Calculated properties

HSE06 ΔSCF run on nitrided SiO2 on the polar faces of 4H-SiC, Si atom (bonded to 1 H at 1.48 Å and 3 C at 1.87 to 1.90 Å; bonded to the added H; 0.7 Å into the 4H-SiC from the interface at the Si face (0001) of 4H-SiC) at an O vacancy with added 2 H (charge 0; 1.3 Å into the amorphous SiO2 from the interface at the Si face (0001) of 4H-SiC) in a stack (remark: atoms' shifts narrowly missed their lab check; one small model of the interface; the frozen core made Si's shifts 12% too large in test molecules) finished: core-level Si 2p binding-energy shift (relative to the same atom without the defect) = -0.60 eV
PBEsol ΔSCF on HSE06 geometries run on SiO2/Si(001) stack, Si atom (bonded to 1 H at 1.50 Å, 1 O at 1.73 Å and 3 Si at 2.35 to 2.53 Å; bonded to the added H; 0.6 Å into the Si from the interface) at a regular Si-Si bond with added H (charge -1; 0.3 Å into the amorphous SiO2 from the interface) in a stack (remark: atoms' shifts narrowly missed their lab check; one small model of the interface; the passivant doesn't stay bonded at the defect; the frozen core made Si's shifts 12% too large in test molecules) finished: core-level Si 2p binding-energy shift (relative to the mean line inside the Si without the defect) = -0.09 eV, initial-state part of the Si 2p shift (relative to the mean line inside the Si without the defect) = -0.44 eV, final-state (screening) part of the Si 2p shift (relative to the mean line inside the Si without the defect) = 0.35 eV